Calculated properties

Formula	Symmetry	Theory	Remark	net magnetization [μB/atom]
hexasodium disilicate	P-1	r²SCAN	-	0.00
NbTaAs	P-3m1	PBE	-	0.00
Mo2Rb3NBr6	I4/mmm	r²SCAN+U+rVV10	the magnetic order is undecided	0.50
C14 Mg2Y	P6_3/mmc	PBE	-	0.00